First-principles data

interstitial H in amorphous In-Zn oxide (In:Zn = 2:1), charge +1, as a hydroxyl whose O is bonded to In at 2.25 Å, In at 2.29 Å, In at 2.32 Å, with the next O 2.13 Å from H
functional: r2SCAN
remark: a learned potential made the glass; this method's wavenumbers just missed their lab check
ν_O-H (harmonic): 3618 cm⁻¹
length of the O–H bond: 0.971 Å
net charge on H by Bader partitioning: 0.58 e

a-In2O3:H_i, q = +1, O–H group with O–In = 2.16, 2.33, 2.34 Å and H···O = 2.32 Å to the next O
functional: r2SCAN
remark: a learned potential made the glass; this method's wavenumbers just missed their lab check
ν_O-H (harmonic): 3715 cm⁻¹
length of the O–H bond: 0.967 Å
net charge on H by Bader partitioning: 0.58 e

H interstitial in low-density amorphous InGaZnO4 (4.75 g/cm³), +1 charge state, OH with O bonded to In×2 (2.12/2.40 Å), d(H···O) = 1.98 Å to the next O
functional: r2SCAN
remark: a learned potential made the glass; this method's wavenumbers just missed their lab check
ν_O-H (harmonic): 3482 cm⁻¹
length of the O–H bond: 0.979 Å
net charge on H by Bader partitioning: 0.60 e

H_i defect in amorphous In-Ga oxide, cation ratio In:Ga = 1:2, +1 charge state, OH with O bonded to Ga×2 (1.90/1.94 Å), d(H···O) = 2.14 Å to the next O
functional: r2SCAN
remark: a learned potential made the glass; this method's wavenumbers just missed their lab check
ν_O-H (harmonic): 3496 cm⁻¹
length of the O–H bond: 0.979 Å
net charge on H by Bader partitioning: 0.62 e

interstitial H in a non-crystalline In-Ga-Zn mixed oxide (In:Ga:Zn = 1:3:2 by moles of metal), q = +1, O–H group with O–Zn = 2.08, 2.08 Å, O–In = 2.17 Å, H···O = 1.9 Å to the next O
functional: r2SCAN
remark: a learned potential made the glass; this method's wavenumbers just missed their lab check
ν_O-H (harmonic): 3313 cm⁻¹
length of the O–H bond: 0.987 Å
net charge on H by Bader partitioning: 0.60 e

H_i defect in amorphous In-Ga oxide, cation ratio In:Ga = 2:1, -1 charge state, OH with O bonded to In×2 (2.12/2.14 Å), d(H···O) = 1.66 Å to the next O
functional: r2SCAN
remark: a learned potential made the glass; this method's wavenumbers just missed their lab check
ν_O-H (harmonic): 3032 cm⁻¹
length of the O–H bond: 1.000 Å
net charge on H by Bader partitioning: 0.63 e

interstitial H in a non-crystalline In-Ga-Zn mixed oxide (In:Ga:Zn = 5:1:3 by moles of metal), q = -1, O–H group with O–Zn = 2.00, 2.11, 2.16 Å and H···O = 1.78 Å to the next O
functional: r2SCAN
remark: a learned potential made the glass; this method's wavenumbers just missed their lab check
ν_O-H (harmonic): 3220 cm⁻¹
length of the O–H bond: 0.991 Å
net charge on H by Bader partitioning: 0.60 e

interstitial H in amorphous In-Ga-Zn oxide (In:Ga:Zn = 2:3:1), charge +1, as a hydroxyl whose O is bonded to Zn at 2.05 Å, In at 2.15 Å, In at 2.54 Å, with the next O 1.72 Å from H
functional: r2SCAN
remark: a learned potential made the glass; this method's wavenumbers just missed their lab check
ν_O-H (harmonic): 3040 cm⁻¹
length of the O–H bond: 1.001 Å
net charge on H by Bader partitioning: 0.62 e

H_i defect in amorphous In-Zn oxide, cation ratio In:Zn = 1:3, q = -1, O–H group with O–Zn = 2.09, 2.13 Å, O–In = 2.19 Å, H···O = 2.03 Å to the next O
functional: r2SCAN
remark: a learned potential made the glass; this method's wavenumbers just missed their lab check
ν_O-H (harmonic): 3559 cm⁻¹
length of the O–H bond: 0.976 Å
net charge on H by Bader partitioning: 0.59 e

interstitial H in a non-crystalline In-Sn-Zn mixed oxide (In:Sn:Zn = 3:1:2 by moles of metal), -1 charge state, OH with O bonded to Zn (2.02 Å) and In×2 (2.23/2.38 Å), d(H···O) = 1.47 Å to the next O
functional: r2SCAN
remark: a learned potential made the glass; this method's wavenumbers just missed their lab check
ν_O-H (harmonic): 2546 cm⁻¹
length of the O–H bond: 1.024 Å
net charge on H by Bader partitioning: 0.62 e

interstitial H in amorphous In-Ga oxide (In:Ga = 1:1), charge +1, as a hydroxyl whose O is bonded to Ga at 1.95 Å, In at 2.09 Å, In at 2.49 Å, with the next O 2.23 Å from H
functional: r2SCAN
remark: a learned potential made the glass; this method's wavenumbers just missed their lab check
ν_O-H (harmonic): 3630 cm⁻¹
length of the O–H bond: 0.971 Å
net charge on H by Bader partitioning: 0.62 e

interstitial H in a non-crystalline In-Ga-Zn mixed oxide (In:Ga:Zn = 3:1:1 by moles of metal), OH species in charge state +1, O–Ga bond length 1.94 Å, O–Zn bond length 2.06 Å, nonbonded H···O 2.21 Å to the next O
functional: r2SCAN
remark: a learned potential made the glass; this method's wavenumbers just missed their lab check
ν_O-H (harmonic): 3633 cm⁻¹
length of the O–H bond: 0.972 Å
net charge on H by Bader partitioning: 0.59 e

interstitial H in a non-crystalline In-Ga-Sn mixed oxide (In:Ga:Sn = 4:1:1 by moles of metal), q = +1, O–H group with O–In = 2.20, 2.28, 2.34 Å and H···O = 1.65 Å to the next O
functional: r2SCAN
remark: a learned potential made the glass; this method's wavenumbers just missed their lab check
ν_O-H (harmonic): 3092 cm⁻¹
length of the O–H bond: 0.993 Å
net charge on H by Bader partitioning: 0.60 e

H_i defect in amorphous In-Ga oxide, cation ratio In:Ga = 1:5, q = +1, O–H group with O–Ga = 1.93, 2.03 Å, O–In = 2.46 Å, H···O = 1.76 Å to the next O
functional: r2SCAN
remark: a learned potential made the glass; this method's wavenumbers just missed their lab check
ν_O-H (harmonic): 3099 cm⁻¹
length of the O–H bond: 0.997 Å
net charge on H by Bader partitioning: 0.62 e

H_i defect in amorphous In-Zn oxide, cation ratio In:Zn = 1:1, q = +1, O–H group with O–In = 2.15, 2.18, 2.54 Å and H···O = 1.68 Å to the next O
functional: r2SCAN
remark: a learned potential made the glass; this method's wavenumbers just missed their lab check
ν_O-H (harmonic): 3127 cm⁻¹
length of the O–H bond: 0.993 Å
net charge on H by Bader partitioning: 0.62 e

interstitial H in a non-crystalline In-Ga-Zn mixed oxide (In:Ga:Zn = 2:1:3 by moles of metal), -1 charge state, OH with O bonded to In×2 (2.11/2.25 Å), d(H···O) = 2.0 Å to the next O
functional: r2SCAN
remark: a learned potential made the glass; this method's wavenumbers just missed their lab check
ν_O-H (harmonic): 3458 cm⁻¹
length of the O–H bond: 0.980 Å
net charge on H by Bader partitioning: 0.59 e